{"compound": "Pt (111), bare", "system": "(1-ethyl-1,4-cyclohexadiene)(ethylbenzene)ruthenium adsorbed, slab cell with a surface area of 1.07 nm²", "method": "r2SCAN+rVV10", "remark": "crowded by its periodic images; its electronic state is in doubt; the adsorbed molecule has a nearly broken bond", "nearest-neighbor distance from the molecule's Ru to surface Pt [Å]": 2.60, "nearest-neighbor distance from the molecule's C to surface Pt [Å]": 2.11, "maximum Ru-C bond strain in the molecule on adsorption [%]": 84, "net Bader charge of the adsorbed molecule [e]": 0.45}